## Y2Pt4InAl(10-10) surface [P-3m1, no. 164], slab thickness = 11.5 Å
WC results
remark: doubtful: it includes the strain energy of another functional's geometry
specific surface energy: 1.94 J/m²

## Ga2AlAs3(010) surface [Cc, no. 9], slab thickness = 10.4 Å
r²SCAN results
E_vac − E_CBM: 3.73 eV

## AgAlGeO4 [I-4, no. 82], Pb_{Al}, substituted fraction x = 1/5
r²SCAN results
substitution energy: 6.73 eV

## Np2Se5(001) surface [P4_2/nmc, no. 137], slab thickness = 10.3 Å
HSE06 results
E_vac − E_F: 4.75 eV

## Ba2Au4In3Sb [P-4m2, no. 115]
vdW-DF-cx results
density of electronic states g(E) within roughly 0.4 eV on either side of the Fermi level: 0.512 states/eV per atom

## K2Ag2GeS4(001) surface [Fddd, no. 70], slab thickness = 20.7 Å
GGA-PBEsol results
calculated direct band gap: 1.788 eV

## AlB2-type YB2 [P6/mmm, no. 191], Ir_{Y}, substituted fraction x = 1/8
HSE06 results
density of electronic states g(E) within roughly 0.4 eV on either side of the Fermi level: 0.151 states/eV per atom

## KBe2BO3F2 [R32, no. 155], Ba_{K}, substituted fraction x = 1/4
rSCAN results
remark: doubtful: it includes the strain energy of another functional's geometry
substitution energy: 1.01 eV

## W6Mo [I4/mmm]
WC results
density of electronic states g(E) within roughly 0.2 eV on either side of the Fermi level: 0.498 states/eV per atom

## MgHgZnS3(100) surface [Imm2, no. 44], slab thickness = 7.9 Å
HSE06 results
calculated electronic band gap: 2.52 eV

## Ba2Cu4SnSb3 [P-4m2, no. 115], V_{Ba}^×, 30 atoms per supercell, pure elements as reference
GGA-PBEsol results
energy of formation: 3.83 eV

## Y2Pt2In3 [C2/m]
r²SCAN results
separation of the closest pair of atoms: 2.742 angstrom